{"formula": "AcBbA BcCaB-stacked bilayer Ga2Se3 (α-In2Se3 structure) with the tetrahedral sides facing each other", "case": "atomic planes listed from the bottom, A/B/C for anions and a/b/c for cations", "xc": "LDA", "remark": "not checked against measurements", "distance from the top atomic plane of the lower layer to the bottom atomic plane of the upper layer [angstrom]": 3.097, "electrostatic potential jump from the vacuum below to the vacuum above [mV]": -28.7, "interlayer shear mode of rigid layers [cm-1]": 12.9, "LB mode frequency (rigid-layer approximation) [cm-1]": 22.8, "atom-averaged electrostatic potential of the upper layer minus that of the lower layer [mV]": -31.2}
{"formula": "CO on hydroxylated monoclinic HfO2(-111) with 2.3 terminal and 2.3 bridging OH per nm²", "case": "adsorbed without dissociation, 0.76/nm²", "xc": "r²SCAN+rVV10 in VASP", "remark": "not checked against measurements", "adsorption energy E_ads (negative = exothermic) [eV]": -0.65}
{"formula": "non-crystalline Ga2O3", "case": "O atom (bonded to 3 Ga; 3.65 Å from the defect) at an O vacancy (charge 0; the missing O was bonded to 3 Ga; nearest metals Ga at 1.3 Å, Ga at 1.7 Å, Ga at 3.0 Å, Ga at 3.2 Å and Ga at 3.3 Å)", "xc": "HSE06 on r²SCAN geometries", "remark": "such values missed their lab check; a learned potential made the glass; includes a lasting rearrangement of the glass", "C_Q (e²qQ/h) of ¹⁷O [MHz]": 6.20}
{"formula": "bare α-Al2O3(0001)", "case": "reaction Al* + 3 HCl(g) + NH3(g) → Al vacancy holding 3 H + AlCl3(NH3)(g) at a top Al atom (originally bonded to 3 O), 1.37 nm² cell", "xc": "RPBE//r²SCAN+rVV10", "remark": "not checked against measurements", "overall reaction energy, normalized per atom removed [eV]": -2.59}
{"formula": "non-crystalline SiOCN with 11 atom % H (represented by Si40O40N18C10H14)", "case": "reaction Si-O + H2 → Si-H + H-O of one molecule with one Si-O bond, single site chosen for a low-energy transition state: bond length 1.67 Å, Si under attack with 3 O and 1 C neighbors, departing O with 2 Si neighbors and a bond angle of 158°", "xc": "r²SCAN+rVV10", "remark": "the glass is a bond-switching model", "ΔZPE of the pre-reaction complex (vs. free molecule + bare glass) [eV]": 0.08, "ZPE correction to the reaction energy (from the gas-phase molecule and pristine glass) [eV]": 0.28}
{"formula": "wurtzite AlN with La on 8.33% of the cation sites", "case": "(0001) film at +3% biaxial strain, one quasi-random Al44La4N48 cell", "xc": "r²SCAN+rVV10", "density ρ [g/cm^3]": 3.619, "effective polar phonon frequency perpendicular to the c axis [cm-1]": 547, "effective polar phonon frequency along c [cm-1]": 498}
{"formula": "aqueous half-reaction [CrO2F3(OH)]²⁻ + 3 H⁺ + 3 e⁻ ⇌ [CrF3(OH)2(H2O)]²⁻", "xc": "r²SCAN-D4/SMD//B3LYP-D4 with 12 explicit outer waters", "remark": "the method's mean absolute error on like measurements is 0.30 V", "E° vs SHE [V]": 1.27}
{"formula": "Ir(CH2CCH2)(CO)3* fragmentation step giving Ir(CO)3* + CH2CCH2* on an Ir(111) slab", "xc": "harmonic transition-state theory on RPBE//rev-vdW-DF2", "remark": "a lower path, on which other bonds change too, may exist", "log₁₀ of the forward rate constant k_f (s⁻¹) at 200 °C": 5.0, "log₁₀ of the forward rate constant k_f (s⁻¹) at 300 °C": 6.4, "log₁₀ of the forward rate constant k_f (s⁻¹) at 400 °C": 7.5, "log10 of the reverse reaction rate per site in s⁻¹ at unit coverages and 300 °C": 2.0}
{"formula": "Si2N2O", "sg": "Cmc21, orthorhombic", "case": "P_Si, charge 0, spin 1/2, about C1 symmetry, nucleus: Si with 1 O at 1.65 Å and 3 N at 1.72 to 1.73 Å, 3.02 Å from the atom with the most spin", "xc": "HSE06", "remark": "this charge is never the stable one; the isotropic part lacks core polarization", "²⁹Si isotropic hyperfine coupling constant [MHz]": 6.13, "A_dip(²⁹Si) (A∥ = A_iso + 2A_dip) [MHz]": -0.96}
{"formula": "gas-phase dissociation GaH2(OSiMe3)⁺ → GaH(OSiMe3)⁺ (rearranged) + H", "xc": "ωB97M-V//ωB97X-D3(BJ)", "remark": "not checked against measurements", "0 K dissociation energy [eV]": 1.18}
{"formula": "low-density a-InGaZnO4 model with ρ = 5.24 g·cm⁻³", "case": "O atom (neighbours Ga at 1.82 Å (which has 3 O), Zn at 1.92 Å (4 O), Ga at 1.95 Å (5 O); 2.71 Å from the defect) at interstitial H (charge -1; as H on metal; nearest metals Ga at 1.6 Å, Zn at 1.8 Å, Ga at 3.0 Å, Zn at 3.2 Å and Ga at 3.3 Å)", "xc": "HSE06 on r²SCAN geometries", "remark": "such values missed their lab check; a learned potential made the glass; usually not the lowest form at this charge", "C_Q (e²qQ/h) of ¹⁷O [MHz]": 5.67, "asymmetry parameter of the nuclear quadrupole interaction": 0.54}
{"formula": "gaseous Ti(C5Me5)(OMe)3", "xc": "PBE0-D3(BJ)", "molecular dipole moment [D]": 1.41, "HOMO energy level [eV]": -6.17, "calculated HOMO/LUMO gap, ΔE_H-L [eV]": 5.64, "ZPVE [kJ/mol]": 913.7, "entropy at 298 K and standard pressure [J/(mol K)]": 678, "strongest IR band position (harmonic) [cm-1]": 2993}